compound & space group & system & theory & result & experimental value \\
\hline
zinc silicon diphosphide (ZnSiP2) & Aem2, No. 39 & lattice parameters set to ZnGeP2 values & GW (G₀W₀@PBEsol) & computed Eg (direct) 0.954 eV & unstrained ZnSiP2 (I-42d): smallest direct gap 2.96 eV (298 K) \\
BaSrIn4O8 & Pm & at 8 GPa & HSE06 hybrid DFT & computed Eg (direct) 4.055 eV & - \\
BeZn2Se2Te & P3m1 & +2.25% biaxial strain in the (10-10) plane, other dimensions held & HSE06 hybrid DFT & computed Eg (direct) 1.403 eV; orientationally averaged effective hole mass (harmonic average) 0.338 mₑ; strain energy Es 9.880 meV per atom; mean in-plane stress σ∥ (positive = tensile) 3.037 GPa & - \\
Ga2TeS & P-3m1, No. 164 & under uniaxial strain of -0.8% in the [1-100] direction & HSE06+D3 & computed Eg (direct) 0.670 eV; strain energy Es -0.080 meV per atom; applied uniaxial stress (σ > 0 for tension) -0.737 GPa & - \\
Sr2Ca2Sb2Se & I4/mmm & - & DFT (PBEsol) & computed Eg (direct) 0.984 eV & - \\
RuIn3 & P42/mnm, No. 136 & uniaxial ε_[100] = -2.4%, ε⊥ = 0 & HSE06 hybrid DFT & computed Eg (direct) 1.134 eV; strain energy Es 8.254 meV per atom; applied uniaxial stress (σ > 0 for tension) -4.473 GPa & - \\
SiSSe & P21/c, No. 14 & under uniaxial strain of -1% in the [001] direction & HSE06+D3 & computed Eg (direct) 3.921 eV; median energy of optical excitations 7.765 eV; strain energy Es 0.367 meV per atom; applied uniaxial stress (σ > 0 for tension) -0.396 GPa & - \\
BaSrHfS4 & Cmmm & +1% biaxial strain in the (001) plane, other dimensions held & HSE06 hybrid DFT & computed Eg (direct) 1.576 eV; strain energy Es 2.334 meV per atom; mean in-plane stress σ∥ (positive = tensile) 1.367 GPa & - \\